Within DLPNO-CCSD(T)/CBS//B3LYP-D4 plus ωB97M-V/SMD solvation, the aqueous cleavage of the In-P bond of In(OH)2(H2O)-PH2 (a cluster model of InP) by HBr (3 further explicit waters, etchant at 1 mol/L, its parts already together, a path on which the metal first binds the new group) (remark: this method missed its lab check; includes the metal's uptake of water; the metal may hold too few waters) is found to have a relative Gibbs energy of the pre-reactive complex (25 °C, separated reactants as zero) of -51.4 kJ mol⁻¹, a relative Gibbs energy of TS1 (In-Br formation, 25 °C, separated reactants taken as zero) of -33.8 kJ mol⁻¹, a relative free energy of the pre-cleavage intermediate carrying a new non-aqua ligand on the metal (25 °C, sum of isolated reactants set to zero) of -66.3 kJ mol⁻¹, a Gibbs energy of the second transition state relative to the separated reactants (In-O forms, In-P breaks and H transfer, 25 °C) of 58.4 kJ/mol and a ΔG of the product complex vs. separated reactants (25 °C) of -44.1 kJ mol⁻¹.
the appearance of H⁺ from gaseous SeH(SH) under electron impact (co-products: Se(SH) + 2 e⁻) was studied in ωB97M-V//ωB97X-D3(BJ) (remark: not checked against measurements), where its thermochemical threshold at 0 K equals 16.29 eV.
Within DFT (PBEsol), a C_Si substitutional defect at the Σ5 (310)[001] symmetric tilt GB in CoSi₂ (fluorite) (one solute atom per 0.89 nm²) (remark: not checked against measurements) is found to have a min E_seg vs. substitutional solute in bulk CoSi₂ (E_seg < 0: segregation favored) of -1.83 eV.
Within r2SCAN+rVV10, a Si atom (in a molecule with no bond to the surface; bonded to H and 3 N) of intact adsorbed SiH(NMe2)3 on amorphous SiO₂ surface with OH at an areal density of 4.1 nm⁻² (coverage 0.69 per nm²) (remark: one small patch, and a learned potential made the glass; the surface is metastable, as it has a lower form) is found to have a r(Si-H) of 1.48 angstrom, a minimum bond distance r_min(Si–N) of 1.69 angstrom, a length of the longest silicon–nitrogen bond of 1.75 angstrom and a z − z(top heavy atom of the adsorbate-free surface) of 0.3 angstrom.
the reaction Ni(tmeda)Cl2* + SiH3* → Ni(tmeda)Cl* + SiH3Cl* on Ni-terminated δ-Ni2Si(100) (axes b < a < c) (tmeda: tetramethylethylenediamine) was studied in r2SCAN+rVV10//rev-vdW-DF2 (remark: the same calculation in rev-vdW-DF2 missed its lab check), where its E_act vs. separately adsorbed reactants equals 1.17 eV.
Within r2SCAN+rVV10, ZnEt2 adsorbed on Si0.5Ge0.5(100), with OH on each dimer's Si and H on its Ge, on alternate sides of the row (coverage 0.82 per nm², intact) (remark: not checked against measurements; one random arrangement of the alloy; at best metastable, as a reacted form is lower in r2SCAN+rVV10) is found to have an E_ad (negative values indicate attraction to the surface) of -0.85 eV.
Within r2SCAN+rVV10, Ti-doped wurtzite GaN with Ti on 18.8% of cation sites and charge-compensating vacancies on 6.25% of cation sites (stress-free, one quasi-random Ga36Ti9N48 cell) is found to have a calculated density of 5.443 g/cm^3, an effective polar phonon frequency perpendicular to the c axis of 550 1/cm and an effective polar phonon frequency along c of 499 1/cm.
TaAl₃ [I4/mmm, #139] (D022 structure) was studied in RPBE, where its unit-cell edge length a equals 3.882 angstrom and its c lattice constant equals 8.610 angstrom.
Within r2SCAN+rVV10, Br on Te's site in free-standing monolayer 2H-MoTe2 is found to have a preferred charge state when the Fermi level lies at the middle of the band gap of 1 e.
Hf₀.₅Zr₀.₅O₂ in the tetragonal P42/nmc structure with Lu replacing 12.5% of the cations, charge-balanced by vacancies on 3.12% of the O sites (stress-free, one quasi-random Hf14Zr14Lu4O62 cell) was studied in r2SCAN meta-GGA (remark: the same calculation in r2SCAN+rVV10 missed its lab check), where its total energy difference with respect to the polar Pca2_1 polymorph equals -1.2 meV per formula unit.
Within binary-encounter-Bethe (BEB) theory on Hartree-Fock orbitals with an ωB97M-V threshold, gaseous SiEtF3 (name: ethyltrifluorosilane) (remark: not checked against measurements) is found to have a Maxwellian-averaged ionization rate coefficient at an electron temperature of 2 eV of 5e-17 m³/s, a Maxwellian-averaged ionization rate coefficient at an electron temperature of 3 eV of 6.5e-16 m³/s, a Maxwellian-averaged ionization rate coefficient at an electron temperature of 5 eV of 6.3e-15 m³/s and a Maxwellian-averaged ionization rate coefficient at an electron temperature of 10 eV of 4.6e-14 m³/s.
Within rev-vdW-DF2, an ordered monolayer of the carboxylic acid C11H5F17O2 (R-COOH → RCOO* + ½ H2, R = 1H,1H,2H,2H-perfluorodecyl) on pristine (110) facet of Mo (remark: this kind of calculation missed its lab check; at one density or more, a carboxylate has bent over, and binds through its carbon too) is found to have a most stable coverage by energy per molecule (among 2.38, 2.86 and 3.58) of 2.38 molecules/nm².
The reaction Y* + SiCl4(g) → [1 Si in Y's place, with 1 Cl adsorbed]* + YCl3(g) at a top Y atom (originally bonded to 5 O) on bare bixbyite Y2O3(111) (1.94 nm² cell) was studied in ωB97M-V//r2SCAN+rVV10 (remark: not checked against measurements), where its energy of reaction for the conversion equals -2.05 eV.
Within B2GP-PLYP-D3(BJ)//ωB97X-D3(BJ), the reaction Ag(C₂H₄)(g) → Ag(g) + C₂H₄(g) (remark: not checked against measurements) is found to have a bond dissociation energy (BDE) at 0 K of 0.12 eV.
Sn at the Si position (Sn_Si) in MoSi₂ [I4/mmm, #139] was studied in r2SCAN meta-GGA (remark: not checked against measurements), where its formation energy relative to the most stable Sn site in the extreme Mo-rich limit, where a native defect has zero formation energy equals 0.00 eV, its formation energy relative to the most stable Sn site in the extreme Si-rich limit, where a native defect has zero formation energy equals 0.90 eV and its E_f − E_f,min for Sn sites at mid-range chemical potentials equals 0.00 eV.
A Ti monovacancy (V_Ti) in rutile (TiO₂) (charge -3, spin 1/2, about C1 symmetry, nucleus: O with 3 Ti at 1.89 to 2.06 Å, 2.83 Å from the atom with the most spin) was studied in HSE06 hybrid DFT (remark: this charge is never the stable one), where its principal component of A(¹⁷O) with the smallest absolute value equals -0.06 MHz, its ¹⁷O principal hyperfine coupling constant (middle by magnitude) equals -0.17 MHz, its ¹⁷O A-tensor eigenvalue of largest magnitude equals -11.9 MHz and its A_iso^core(¹⁷O) equals 3.15 MHz.